Calculated properties

We ran rev-vdW-DF2 on Mg adatom on θ-TaN(0001) with 1 ML NH at the next N sites (remark: an idealized termination) and found that its distance to the nearest N atom (at the easiest hop's saddle) is 2.09 Å, its height above the clean surface's outermost atom (at the easiest hop's saddle) is 0.50 Å, its Bader charge (at the easiest hop's saddle) is 1.00 e and its magnitude of its Hirshfeld spin moment (at the easiest hop's saddle) is 0.61 μB. We ran r2SCAN+rVV10 on the reaction As(CH3)3(g) → As(CH3)2* + CH3* (dissociative adsorption; As(CH3)2 goes to the P atom and CH3 to the Ga atom) at two bonded surface atoms (bare Ga and bare P) on clean (110)-oriented GaP surface (in-plane supercell area of 1.25 nm²) (remark: charges from the smooth valence density) and found that its total Bader charge of the atoms that came from the gas (at the transition state) is 0.05 e and its total Bader charge of the atoms that came from the gas (with the products adsorbed) is -0.18 e.